The reaction 1/2 O2(g) → O(surface) on diamond(100)-(2×1), with one H on each dimer atom, after adsorbing 15.8 O per nm² (1.01 nm^2 surface supercell) was studied in rev-vdW-DF2//r2SCAN+rVV10 (remark: r2SCAN+rVV10 missed its lab check on metals), where its mean reaction energy (from zero up to this coverage) equals -1.68 eV and its mean reaction energy (from 7.9 per nm² up to this coverage) equals -1.50 eV.
Within transition-state theory on HSE06-D3(BJ)//r2SCAN+rVV10, the reaction O-Ni(dmamp)* + H2O → O-Ni(OH)* + Hdmamp (co-reactant's ligand exchange; following O-H* + Ni(dmamp)2 → O-Ni(dmamp)* + Hdmamp; the grafted Ni is bonded to one O and one OH of the surface; dmamp = 1-dimethylamino-2-methyl-2-propoxo) on hydroxylated α-cristobalite SiO$_2$(101) with 4.9 single silanols per nm² (periodic surface cell, 1.63 nm²) (remark: r2SCAN+rVV10 missed its lab check on barriers; a lower path may exist; a spin crossing wasn't calculated; the products lie above the transition state; the reference surface isn't in its lowest form; the reference surface relaxed to a lower form) is found to have a log10 of the rate constant of crossing the barrier in s⁻¹ (from the adsorbed state, 100 °C) of 7.6, a log10 of the rate constant of crossing the barrier in s⁻¹ (from the adsorbed state, 200 °C) of 8.7, a log10 of the rate constant of crossing the barrier in s⁻¹ (from the adsorbed state, 300 °C) of 9.4 and a log10 of the rate constant of crossing the barrier in s⁻¹ (from the adsorbed state, 400 °C) of 9.9.
Within TASK, interstitial H near the interface of HfO2 on Ga-terminated GaAs(001) (5.4 Å into the GaAs from interface 2, the lower cation-terminated (001) face of GaAs against HfO2, bonded to 1 As + 1 Ga at charge +1, bonded to 1 Ga at charge -1) (remark: one site in one model; its depth differs with its charge; the same calculation in HSE06 missed its lab check) is found to have a transition level above valence band of GaAs (+1/-1) of 0.77 eV.
Within PW6B95-D3(BJ)//ωB97X-D3(BJ), the gas-phase reaction of Nb(N(CH$_3$)$_2$)5 with atomic hydrogen to form Nb(CH$_3$NCH$_2$)(N(CH$_3$)$_2$)4 and H$_2$ (remark: the same calculation in ωB97M-V missed its lab check on activation energies) is found to have an activation enthalpy at 298 K (from separated reactants, doublet path) of -1.2 kJ/mol.
Within r2SCAN, an H atom (neighbours Zn at 1.76 Å (which has 2 O), Zn at 1.78 Å (4 O), Zn at 2.12 Å (4 O); nearest O at 2.55 and 2.62 Å) at an O vacancy with one H 2.7 Å away (charge -1; as H on metal; the missing O was bonded to 4 Zn; the metals nearest to the vacant site are Zn at 1.6 Å, Zn at 1.7 Å, Zn at 1.7 Å, Zn at 2.8 Å and Zn at 3.1 Å) in amorphous oxide of In and Zn in the atomic ratio 1:5 (remark: such values missed their lab check, which had only other elements; a learned potential made the glass; metals trap two of the electrons, and in HSE06 such forms are almost never as stable as charge +1) is found to have a quadrupole coupling C_Q of ²H of -0.035 MHz and a field-gradient asymmetry η of 0.49.
Within r2SCAN ΔSCF on r2SCAN+rVV10 geometries, a C atom (in C2H5; bonded to 2 H and C, and to Ti of the surface) of the adsorbed product of the step AlEt3 → AlEt2* + Et* on TiN(100) (clean surface) (coverage 0.86 × 10¹⁴ cm⁻²) (remark: its lab check passed, but had no case like this; the product may have lower forms) is found to have a core-level C 1s binding energy (from the Fermi level, calibrated to one measured line) of 283.32 eV.
An O atom (bonded to 2 In and 2 Zn at 1.89 to 2.48 Å) in amorphous oxide of In and Zn in the atomic ratio 2:1 (quenched sample no. 3, free of defects) was studied in LAK on r2SCAN geometries (remark: such values missed their lab check; a learned potential made the glass), where its quadrupole coupling C_Q of ¹⁷O equals 1.71 MHz.
polar orthorhombic (Pca21) HfO2 with Y on 6.25% of the cation sites and compensating vacancies on 1.56% of the O sites ((001) film at 0% biaxial strain, one quasi-random Hf30Y2O63 cell, uniform polarization reversal with oxygen crossing the cation planes, through Pbcm) was studied in r2SCAN+rVV10, where its volume per cation site (at the transition state) equals 32.80 Å³ and its computed band gap (at the transition state) equals 3.83 eV.